{"compound": "YLuAl2O6", "space_group": "P-3m1", "system": "+2% biaxial strain in the (0001) plane", "method": "PBE", "lattice strain Δd/d_0 of the (0001) planes [%]": -2.018}
{"compound": "rhombohedral La2Au4AgIn", "space_group": "R-3m", "method": "MACE-MPA-0 (machine-learned potential)", "remark": "doubtful: it relaxed to a cell whose proportions differ from the given one's by over 8%", "bulk modulus B [GPa]": 66}
{"compound": "HfZr2S6", "system": "sheet, +3% uniaxial strain in its plane, at right angles to a shortest lattice vector", "method": "PBE", "calculated E_g [eV]": 1.02}
{"compound": "tetragonal K2TaNbO6", "space_group": "P4/mmm", "method": "LDA", "C33 [GPa]": 470.6, "C44 [GPa]": 97.88, "Voigt-Reuss-Hill Poisson ratio ν_VRH": 0.246, "isotropic aggregate V_P [km s⁻¹]": 8.006, "speed of sound (shear waves, polycrystal) [km s⁻¹]": 4.647, "Debye temperature from elastic constants [K]": 663.0}
{"compound": "monoclinic Pt4S3Se3Te2", "space_group": "Pm", "method": "rSCAN", "remark": "doubtful", "near-Fermi-level density of states (DOS, window half-width ≈ 0.4 eV) [states/eV per atom]": 0.215}
{"compound": "tetragonal potassium hexachloroniobate(V)", "space_group": "I-4m2", "method": "MS2", "remark": "doubtful: it includes the strain energy of another functional's geometry", "formation energy per atom [eV per atom]": -1.59}
{"compound": "trigonal ReSSe", "space_group": "P-3m1", "system": "biaxially strained by +1% in the (0001) plane", "method": "rev-vdW-DF2", "near-Fermi-level density of states (DOS, window half-width ≈ 0.2 eV) [states/eV per atom]": 0.650}
{"compound": "orthorhombic PdAuSn8", "space_group": "C222", "method": "PBEsol", "a-axis lattice constant [Å]": 6.461, "lattice parameter b [Å]": 11.51, "unit-cell parameter c [Å]": 6.497, "ρ_calc [g/cm3]": 8.615, "nearest-neighbor distance averaged over all atoms [Å]": 2.793}